First-principles data

Al2As3In4Sb3 [P-4m2, no. 115], -1.2% biaxial strain in the (001) plane; DFT-r2SCAN; onset of strong absorption (10 per μm) 1.895 eV; reflectance at 589 nm 36.91 %; refractive index at 589 nm 3.950; refractive index at 193 nm 0.948; extinction coefficient at 193 nm 2.330